Simulation summary

With B3LYP-D4/C-PCM with no outer waters, we obtain for aqueous [Au(NH3)2]⁺ (linear, singlet) a d(Au–NH3) of 2.064 Å.
With B3LYP-D4/C-PCM with no outer waters, we obtain for aqueous [Au(NH3)(H2O)]⁺ (linear, singlet) a d(Au–NH3) of 2.040 Å and a bond length R(Au–OH₂) of 2.092 Å.